Simulation summary

| compound | symmetry | method | result |
|---|---|---|---|
| tetragonal GaHf₂Sb₃ | P4̄m2 | r²SCAN | root-mean-square Fermi speed ⟨v_F²⟩^(1/2) 6.57 10⁵ m/s; a-axis plasma frequency 4.78 eV; plasma frequency along the b axis 4.78 eV; ωp,c 2.15 eV |
| ScCu3 | Pmmn | r²SCAN | root-mean-square Fermi speed ⟨v_F²⟩^(1/2) 5.45 10⁵ m/s; a-axis plasma frequency 5.10 eV; plasma frequency along the b axis 5.40 eV; ωp,c 3.83 eV |
| ZnTi4N3 | P63/mmc | r²SCAN | root-mean-square Fermi speed ⟨v_F²⟩^(1/2) 2.82 10⁵ m/s; a-axis plasma frequency 3.34 eV; plasma frequency along the b axis 3.34 eV; ωp,c 2.73 eV |
| cubic Cu₂HfIn | Fm3̄m | r²SCAN | root-mean-square Fermi speed ⟨v_F²⟩^(1/2) 8.12 10⁵ m/s |